Simulation summary

* CoNi14Pd (Amm2, no. 38): r²SCAN cobalt site moment 2.06 μ_B, palladium site moment 0.30 μ_B
* Ba4Nb2TcO12 (R3m): r²SCAN technetium site moment 0.44 μ_B
* NiC6N2H4Br2 (Pmc21): r²SCAN+rVV10 nickel site moment 1.52 μ_B
* K2LiUBr6 (Fm-3m): r²SCAN+U uranium site moment 2.77 μ_B